With r²SCAN+D3(BJ), we obtain for a substitutional Sb impurity at the Se site (site 1 of 2) in tungsten sulfoselenide (#12) (substitution level 1/8) an a-axis length of 26.41 Å, a cell length b of 3.236 Å, a unit-cell parameter c of 5.600 Å, a ⟨d⟩ from the doped site to its 3 NNs of 2.763 Å and a relative change in volume per atom of 1.456 %.
Calculations on a substitutional Cl impurity at the S site (next to 2 Nb and 1 Ti) in TiNbS$_4$ (#65) (substitution level 1/16) with GGA-PBEsol yield an a-axis length of 8.263 Å, a cell length b of 8.522 Å, a unit-cell parameter c of 3.332 Å, a ⟨d⟩ from the doped site to its 3 NNs of 2.687 Å and a relative change in volume per atom of 0.907 %.
With GGA-PBE, we obtain for a substitutional Hf impurity at the Zr site in ZrSe (#194) (substitution level 1/18) an a-axis length of 3.519 Å, a unit-cell parameter c of 7.465 Å, a ⟨d⟩ from the doped site to its 6 NNs of 2.744 Å and a relative change in volume per atom of -0.202 %.
Calculations on Al$_2$PAs (#160) with DFT-LDA yield an a-axis length of 3.910 Å and a unit-cell parameter c of 19.16 Å.
Calculations on a substitutional As impurity at the Se site (site 4 of 4) in NbWMo$_2$Se$_8$ (#187) (substitution level 1/24) with r²SCAN+D3(BJ) yield an a-axis length of 3.345 Å, a unit-cell parameter c of 25.71 Å, a ⟨d⟩ from the doped site to its 3 NNs of 2.530 Å and a relative change in volume per atom of -0.413 %.
With rVV10, we obtain for a substitutional Pb impurity at the Sb site in YGe$_2$SbTe$_5$ (#156) (Pb doping level: 14.3%) an a-axis length of 4.343 Å, a unit-cell parameter c of 17.60 Å, a ⟨d⟩ from the doped site to its 6 NNs of 3.262 Å and a relative change in volume per atom of 0.685 %.
With GGA-PBEsol, we obtain for a substitutional Al impurity at the Cd site in CaCd$_2$P$_2$ (#164) (substitution level 1/12) an a-axis length of 4.269 Å, a unit-cell parameter c of 6.851 Å, a ⟨d⟩ from the doped site to its 7 NNs of 2.742 Å and a relative change in volume per atom of -0.264 %.
With GGA-PBE, we obtain for TiWGa$_6$ (#12) an a-axis length of 9.466 Å, a cell length b of 3.786 Å, a unit-cell parameter c of 7.625 Å, a crystallographic density D$_x$ of 8.627 g/cm³, an average nearest-neighbour interatomic distance of 2.681 Å and a conventional-cell β of 113.7 deg.
Calculations on NiBrI (#160) with PBE+D3(BJ) yield an a-axis length of 3.784 Å and a unit-cell parameter c of 18.30 Å.
With GGA-PBE, we obtain for AuCu$_2$AsS$_4$ (#111) an a-axis length of 5.498 Å, a unit-cell parameter c of 5.354 Å, a crystallographic density D$_x$ of 5.410 g/cm³, an average nearest-neighbour interatomic distance of 2.335 Å and an average nearest-neighbor distance around S (CN = 4) of 2.362 Å.
Calculations on As on a lattice site in tellurium-I ((0001)-oriented, in-plane biaxial strain of +1.2%, 1 of 27 sites doped) with PBE+D3(BJ) yield an a-axis length of 4.367 Å, a unit-cell parameter c of 5.825 Å, a ⟨d⟩ from the doped site to its 2 NNs of 2.708 Å and a relative change in volume per atom of -2.046 %.
Calculations on TiTaSi$_4$ (#11) with r²SCAN yield an a-axis length of 7.077 Å, a cell length b of 3.577 Å and a unit-cell parameter c of 7.101 Å.
With GGA-PBE, we obtain for W$_2$Mo (#65) an a-axis length of 4.497 Å, a cell length b of 9.540 Å, a unit-cell parameter c of 4.489 Å, a crystallographic density D$_x$ of 15.99 g/cm³, an average nearest-neighbour interatomic distance of 2.750 Å and a shortest interatomic distance of 2.750 Å.
Measurements on ZnAl2S4 (Fd-3m) find a = 10.001 Å (spinel) and a density of 3.3 g/cm³ (spinel). Calculations on alpha-zinc thioaluminate with GGA-PBEsol yield an a-axis length of 9.975 Å, a crystallographic density D$_x$ of 3.314 g/cm³, an average nearest-neighbour interatomic distance of 2.343 Å and an average nearest-neighbor distance around Zn (CN = 4) of 2.317 Å.
With GGA-PBE, we obtain for Fe$_7$Co (#229) an a-axis length of 5.683 Å, a crystallographic density D$_x$ of 8.140 g/cm³, an average nearest-neighbour interatomic distance of 2.461 Å and an average nearest-neighbor distance around Co (CN = 8) of 2.461 Å.
Calculations on TiHfCN (#123) (ε$_{biaxial}$ = +0.5%, strain plane (001) in the ordered-cell basis) with GGA-PBE yield an a-axis length of 3.153 Å and a unit-cell parameter c of 4.494 Å.
With r²SCAN, we obtain for Al substituting for Si (site 2 of 2) in 6R-CaSi2 (R-3m) (1 in 16) an a-axis length of 3.895 Å, a unit-cell parameter c of 30.46 Å, a ⟨d⟩ from the doped site to its 3 NNs of 2.467 Å and a relative change in volume per atom of 1.762 %.
Measurements on YCu (Pm-3m) find a = 3.476 Å (CsCl type, 298 K). Calculations on CsCl-type YCu with GGA-PBE yield an a-axis length of 3.481 Å, a crystallographic density D$_x$ of 6.002 g/cm³, an average nearest-neighbour interatomic distance of 3.015 Å and an average nearest-neighbor distance around Cu (CN = 8) of 3.015 Å.
With r²SCAN, we obtain for a substitutional Cd impurity at the Ir site in A15 Ti$_3$Ir (#223) (Cd doping level: 12.5%) an a-axis length of 5.025 Å, a ⟨d⟩ from the doped site to its 12 NNs of 2.896 Å and a relative change in volume per atom of 1.540 %.
Calculations on Co3NiSi8 (Cmmm) with GGA-PBEsol yield an a-axis length of 7.538 Å, a cell length b of 10.64 Å and a unit-cell parameter c of 3.757 Å.
Calculations on Si$_2$SnGe (#25) with r²SCAN yield an a-axis length of 4.084 Å, a cell length b of 12.31 Å and a unit-cell parameter c of 5.759 Å.
With GGA-PBE, we obtain for Al$_4$P$_3$Sb (#160) an a-axis length of 4.015 Å and a unit-cell parameter c of 39.51 Å.
With GGA-PBEsol, we obtain for a free-standing 2D crystal of BiSb$_3$Se$_3$Te$_3$ an a-axis length of 4.139 Å, a cell length b of 7.174 Å and a height difference Δz between the highest and lowest atoms of 7.127 Å.
Calculations on a substitutional Hf impurity at the Ti site in cubic strontium titanate (#221) (substitution level 1/8) with DFT-LDA yield an a-axis length of 3.889 Å, a ⟨d⟩ from the doped site to its 6 NNs of 2.004 Å and a relative change in volume per atom of 2.146 %.